IrAu3Zn4 (P4/mmm)
functional: r2SCAN
G: 36.9 GPa
Young's modulus (Y): 102 GPa
Poisson ratio: 0.39
ρ_calc: 14.4 g/cm³
bulk modulus: 153 GPa
universal anisotropy index A^U: 2.9

Sr2IrAuN (P4/mmm)
functional: r2SCAN
G: 40.3 GPa
Young's modulus (Y): 103 GPa
Poisson ratio: 0.28
ρ_calc: 8.70 g/cm³
bulk modulus: 69.5 GPa
universal anisotropy index A^U: 2.8

barysilite-type Pb3Si2O7
functional: r2SCAN
G: 14.3 GPa
Young's modulus (Y): 36.9 GPa
Poisson ratio: 0.29
ρ_calc: 6.72 g/cm³
bulk modulus: 21.8 GPa
universal anisotropy index A^U: 3.0
expt.: density = 6.707 g/cm³ (barysilite)

ordered In0.5Ga0.5S (C2/c)
functional: r2SCAN+rVV10
G: 13.1 GPa
Young's modulus (Y): 33.8 GPa
Poisson ratio: 0.29
ρ_calc: 4.35 g/cm³
bulk modulus: 23.5 GPa
universal anisotropy index A^U: 3.2

ScAu2Zn (Fm-3m)
functional: r2SCAN
G: 22.5 GPa
Young's modulus (Y): 63.5 GPa
Poisson ratio: 0.41
ρ_calc: 12 g/cm³
bulk modulus: 122 GPa
universal anisotropy index A^U: 1.2

Hg(IO3)2 (P21)
functional: r2SCAN+rVV10
G: 18.7 GPa
Young's modulus (Y): 49.6 GPa
Poisson ratio: 0.33
ρ_calc: 6.56 g/cm³
bulk modulus: 47.1 GPa
universal anisotropy index A^U: 0.50

Ba7RhAu4 (Cm)
functional: r2SCAN
G: 9.6 GPa
Young's modulus (Y): 25.4 GPa
Poisson ratio: 0.32
ρ_calc: 6.58 g/cm³
bulk modulus: 23.7 GPa
universal anisotropy index A^U: 0.53

half-Heusler NbCoSn
functional: r2SCAN
G: 85.6 GPa
Young's modulus (Y): 220 GPa
Poisson ratio: 0.28
ρ_calc: 8.62 g/cm³
bulk modulus: 169 GPa
universal anisotropy index A^U: 0.24
expt.: density = 8.51 g/cm³ (half-Heusler, polycrystal, 99.86% dense, spark plasma sintered, Archimedes)